DFT results

Compound  Symmetry  System  Functional  Remark  Result  experiment
ThCr2Si2-type Ni$_2$KSe$_2$  -  -  r2SCAN, with independent particles  -  film's extinction coefficient k at 248 nm 1.26; film's refractive index n at 248 nm 2.26  -
SrMg2O3  Cmc21  -  HSE06 hybrid DFT  -  volume 14.3 Å³ per atom  -
orthorhombic perovskite BTO  -  (211) slab  r2SCAN meta-GGA  -  surface energy 1.14 J/m²  -
PtLa$_2$O$_4$  Cmce  -  r2SCAN meta-GGA  -  magnetic moment 0.00 μB per atom  -
Al$_2$Cu$_2$Te$_3$S  C2  -  r2SCAN meta-GGA  -  formation energy -0.53 eV per atom  -
Li2BeSiS4  I-4  -  TASK  -  calculated excess of the least direct gap over the band gap in TASK 0.00 eV  -
C5A3 (pentacalcium trialuminate)  -  -  r2SCAN meta-GGA  -  electronic permittivity 2.92; lowest optical vibration at Γ 68 cm⁻¹; highest vibration at Γ, with the longitudinal shift 945 cm⁻¹  -
YCrO$_4$ (yttrium chromate(V))  I4$_1$/amd  -  r2SCAN+U  -  formation energy -2.79 eV per atom  -
hematite (iron(III) oxide)  -  temperature: 300  r2SCAN+U  without scattering by spins  lattice thermal conductivity in its best direction at 300 K by the Boltzmann equation in r2SCAN+U 15.27 W/(m K); mean lattice thermal conductivity with one isotope of each element at 300 K by the Boltzmann equation in r2SCAN+U 14.64 W/(m K); lattice thermal conductivity along a at 300 K by the Boltzmann equation in r2SCAN+U 14.26 W/(m K); lattice thermal conductivity along b at 300 K by the Boltzmann equation in r2SCAN+U 14.26 W/(m K); lattice thermal conductivity along c at 300 K by the Boltzmann equation in r2SCAN+U 15.27 W/(m K)  thermal conductivity 14.7 W/(m K) (hematite, in the basal plane, 298 K), thermal conductivity 12.1 W/(m K) (haematite, single crystal, along c, 298 K)
PtBa  P6$_3$/mmc  -  r2SCAN+rVV10  -  bulk modulus 58 GPa  -
spinel tricobalt tetraselenide  -  -  r2SCAN+rVV10  -  shear modulus 50 GPa; Young's modulus 127 GPa  -
ZnCdTeSe  R3m  -  HSE06+D3  -  calculated least direct gap 1.72 eV; calculated band gap with spin-orbit coupling 1.45 eV; density 5.78 g/cm³; energy above competing phases 32 meV/atom  -
Co$_2$V$_2$O$_7$ (cobalt pyrovanadate)  P2$_1$/c  temperature: 300  Boltzmann equation in PET-OMat, on a structure that the potential relaxed and DFT didn't  without scattering by spins  mean lattice thermal conductivity at 300 K by the Boltzmann equation in a learned potential 3.95 W/(m K); lattice thermal conductivity in its best direction at 300 K by the Boltzmann equation in a learned potential 4.39 W/(m K); lattice thermal conductivity in its worst direction at 300 K by the Boltzmann equation in a learned potential 3.38 W/(m K); ratio of the best direction's lattice thermal conductivity to the worst's at 300 K by the Boltzmann equation in a learned potential 1.30; mean lattice thermal conductivity with one isotope of each element at 300 K by the Boltzmann equation in a learned potential 3.95 W/(m K); lattice thermal conductivity along a at 300 K by the Boltzmann equation in a learned potential 3.56 W/(m K)  -
La3YO6  R-3  -  HSE06 hybrid DFT  -  static dielectric constant 15.5  -
Zn$_3$CdO$_4$  P3m1  -  HSE06 hybrid DFT  -  formation energy -1.37 eV per atom  -
marcasite-type ruthenium diarsenide  Pnnm  -  HSE06 hybrid DFT  -  electronic permittivity 16.49; lowest optical vibration at Γ 136 cm⁻¹; highest vibration at Γ, with the longitudinal shift 331 cm⁻¹  -
Cu$_3$K$_2$Ge$_5$O$_{14}$  P-1  -  r2SCAN+U  without LO-TO splitting  highest zone-center phonon 898 cm⁻¹  -
Zn$_4$Co  I4/m  -  r2SCAN meta-GGA  -  largest atomic moment 1.27 μB; magnetisation 0.18 T; size of the spin polarisation at Fermi level 63 %; lead of parallel spins over the best other order 56 meV per magnetic atom  -
GaCo$_4$Fe$_7$  P-1  -  r2SCAN+DMFT at 600 K with a fixed double counting, paramagnetic, with an assumed rate for phonons  -  resistivity at 600 K by DMFT 91 μΩ cm; paramagnet's Seebeck coefficient at 600 K by DMFT -3 μV/K  -
Ag$_2$Pd$_5$Sb  I4/mmm  -  r2SCAN meta-GGA  -  magnetic moment 0.00 μB per atom  -
Fe3Pd4  I4/mmm  -  r2SCAN meta-GGA  -  bulk modulus 179 GPa  -
Sn$_3$LiAsTe$_5$  R3m  -  HSE06 hybrid DFT  -  volume 29.7 Å³ per atom  -
Na$_3$Y$_3$B$_4$O$_{12}$  P6$_3$mc  -  r2SCAN+rVV10  -  shear modulus 43 GPa; Young's modulus 109 GPa  -
Ga$_6$AgNa  P4/mmm  (111) slab  r2SCAN meta-GGA  -  surface energy 0.65 J/m²  -